Computed values

We ran hybrid DFT (HSE06) on orthorhombic ordered In$_{0.25}$Al$_{0.75}$Sb$_{0.75}$As$_{0.25}$ in Pmc2$_{1}$ and found that its calculated E$_{gap}$ is 1.06 eV. We ran r2SCAN+rVV10 on rhombohedral Li$_{4}$CaAs$_{2}$ in R-3m and found that its atomic volume is 17.8 Å³ per atom. We ran DFT (r2SCAN) on orthorhombic BeZnGa$_{2}$As$_{2}$Te$_{2}$ in P222$_{1}$ and found that its net magnetic moment μ is 0.00 μ_B/atom. When monoclinic ordered InSb$_{0.25}$As$_{0.25}$P$_{0.5}$(210) surface in C2 is calculated with r2SCAN+rVV10, the surface energy per unit area is 0.71 J/m^2. In the lab, CaY2S4 (Yb3S4 type, Pnma) shows a density of 3.48 g/cm³ (low-temperature modification, X-ray). We ran DFT (r2SCAN) on spinel CaY$_{2}$S$_{4}$ and found that its crystal density is 3.04 g/cc, its E$_{hull}$ (compound itself excluded from the hull) is 42 meV per atom and its cohesive energy E$_{c}$ is 5.54 eV/atom. We ran DFT (r2SCAN) on tetragonal La$_{2}$Ta$_{2}$O$_{7}$I$_{2}$ in P4$_{2}$/m and found that its crystal density is 7.27 g/cc, its E$_{hull}$ (compound itself excluded from the hull) is 92 meV per atom and its cohesive energy E$_{c}$ is 6.56 eV/atom. When Hf$_{2}$AlN MAX phase(10-10) surface is calculated with RPBE, the oxygen adsorption energy calculated with the RPBE functional is -2.53 eV. Experimentally, PdSe2 (Pbca) has a density of 6.77 g/cm³ (distorted pyrite-type orthorhombic). We ran r2SCAN+rVV10 on orthorhombic palladium diselenide and found that its crystal density is 6.67 g/cc, its E$_{hull}$ (compound itself excluded from the hull) is 8 meV per atom, its cohesive energy E$_{c}$ is 3.58 eV/atom and its D(E$_{F}$) is 0.04 per eV per atom. When KTmZrSe4 in Pnma is calculated with G0W0@r2SCAN, before the exciton (remark: 4f levels left out), the calculated G0W0 band gap without excitonic effects is 1.93 eV. When substitutional phosphorus on the sulfur site in orthorhombic ZnBeS$_{2}$ in Pna2$_{1}$ is calculated with the study of a defect (r2SCAN, against HSE06's band edges, with one trapped carrier's self-interaction removed), the E$_{form}$ (mid-gap Fermi level, growth conditions favoring the defect) is 0.45 eV. We ran DFT (r2SCAN) on Th2S3F2 in Ia-3d and found that its atomic volume is 21.0 Å³ per atom. We ran r2SCAN+rVV10 on K4O(SO4) in P21/m and found that its bulk elastic modulus is 29 GPa. When orthorhombic MnNi$_{8}$Ga$_{7}$ in Pmmm is calculated with DFT (r2SCAN), the atomic volume is 12.0 Å³ per atom. When tetragonal Li$_{2}$Ba$_{2}$Sr$_{2}$Sc$_{2}$HfO$_{8}$Te$_{2}$ in I4/mmm is calculated with DFT (r2SCAN), the net magnetic moment μ is 0.00 μ_B/atom. When monoclinic CuFeMo$_{2}$O$_{8}$ in C2/c is calculated with hybrid DFT (HSE06), the calculated E$_{gap}$ is 1.53 eV. When Ti2Pt2C in P-3m1 is calculated with DFT (r2SCAN), the G-modulus is 76 GPa and the elastic modulus (E) is 204 GPa. We ran DFT (r2SCAN) on orthorhombic Sc$_{3}$As$_{2}$S in Immm and found that its G-modulus is 67 GPa and its elastic modulus (E) is 162 GPa. When monoclinic Zr$_{7}$N$_{10}$ in C2/m is calculated with DFT (r2SCAN), the formation energy is -1.47 eV/atom. When monoclinic Pt$_{2}$Zn in P2/m is calculated with DFT (r2SCAN), the crystal density is 17.27 g/cc, the E$_{hull}$ (compound itself excluded from the hull) is 30 meV per atom, the cohesive energy E$_{c}$ is 4.70 eV/atom and the D(E$_{F}$) is 0.56 per eV per atom. When orthorhombic KBaHgS$_{2}$F in Pmmn is calculated with r2SCAN+rVV10, the atomic volume is 24.4 Å³ per atom. We ran hybrid DFT (HSE06) on monoclinic Li$_{3}$PaS$_{4}$ in P2/c and found that its calculated E$_{gap}$ is 2.78 eV. When Pd11Ag24Sb in Cm is calculated with DFT (r2SCAN), the atomic volume is 16.6 Å³ per atom. We ran r2SCAN+U+rVV10 on GeWO5 in P4/n and found that its formation energy is -2.03 eV/atom. We ran DFT (r2SCAN) on cubic Mg$_{2}$Pd$_{6}$Si in Fm-3m and found that its atomic volume is 16.1 Å³ per atom.